First-principles data

HSE06@PBE gives monoclinic InGaAl2N4 (space group No. 6) a calculated widest band gap in the vicinity of the Fermi level of 2.865 eV and a calculated E_gap (HOMO-LUMO) of 2.865 eV.
hybrid DFT (HSE06) gives 2H-AgGaO2 (space group P63/mmc) a calculated widest band gap in the vicinity of the Fermi level of 1.958 eV and a calculated E_gap (HOMO-LUMO) of 1.958 eV. When AgGaO2 (β, cristobalite type) is measured, the band gap is 2.18 eV.
HSE06+D4 predicts that a neutral missing Zn atom in rhombohedral ordered Mg0.6Zn0.4O (space group No. 166) (40-atom simulation cell) has a calculated widest band gap in the vicinity of the Fermi level of 4.060 eV, a calculated E_gap (HOMO-LUMO) of 0.000 eV, a total magnetization of the cell of 2 μ_B and a largest atomic spin magnetic moment of 0.290 μ_B.
hybrid DFT (HSE06) gives Pb on the In site in rhombohedral InGaMgO4 (space group No. 160) (site fraction 1/4) (remark: doubtful: the moment doesn't fit the electron count, so bands are partly filled on this k-mesh) a calculated widest band gap in the vicinity of the Fermi level of 1.830 eV, a calculated E_gap (HOMO-LUMO) of 0.000 eV, a total magnetization of the cell of 0.501 μ_B and a largest atomic spin magnetic moment of 0.090 μ_B.
hybrid DFT (HSE06) predicts that Suzuki-type Li6VCl8 (remark: doubtful) has a calculated widest band gap in the vicinity of the Fermi level of 4.439 eV.
hybrid DFT (HSE06) gives ilmenite nickel(II) titanate (space group No. 148) (remark: not the ground state) a calculated widest band gap in the vicinity of the Fermi level of 3.924 eV, a calculated E_gap (HOMO-LUMO) of 3.924 eV and a largest atomic spin magnetic moment of 1.690 μ_B. In experiments on it, the ordered moment is 2.25 μB (ilmenite, for Ni).
rSCAN gives Al on the C site in buetschliite (K2CaC2O6) (12.5% Al-doped) (remark: doubtful: the moment doesn't fit the electron count, so bands are partly filled on this k-mesh) a calculated widest band gap in the vicinity of the Fermi level of 4.597 eV and a calculated E_gap (HOMO-LUMO) of 0.000 eV.
DFT-PBE gives tetragonal Cu2GaAlSe4 (space group No. 82) a calculated widest band gap in the vicinity of the Fermi level of 0.387 eV and a calculated E_gap (HOMO-LUMO) of 0.387 eV. As measured, CuAl0.5Ga0.5Se2 (alloy) has a band gap of 2.21 eV (single crystal, 10 K, from A exciton series, wavelength-modulated reflectivity).
PBE+D3(BJ) predicts that Sb on the Te site in trigonal WMoSe3Te (space group No. 156) (site fraction 1/4) (remark: doubtful) has a calculated widest band gap in the vicinity of the Fermi level of 0.585 eV.
PBE0@PBE gives orthorhombic zinc diselenite (ZnSe2O5) (space group No. 60) a calculated widest band gap in the vicinity of the Fermi level of 5.008 eV and a calculated E_gap (HOMO-LUMO) of 5.008 eV.
DFT (LDA) predicts that a neutral missing Zr atom in orthorhombic ZrTiGe2O8 (space group No. 71) (48-atom simulation cell) (remark: doubtful: the moment doesn't fit the electron count, so bands are partly filled on this k-mesh) has a calculated widest band gap in the vicinity of the Fermi level of 1.254 eV and a calculated E_gap (HOMO-LUMO) of 0.000 eV.
DFT-PBEsol gives a neutral missing Ca atom (next to 6 Te) in cubic ordered CaTe0.75Se0.25 (space group No. 221) (32-atom simulation cell) a calculated widest band gap in the vicinity of the Fermi level of 1.545 eV and a calculated E_gap (HOMO-LUMO) of 0.000 eV.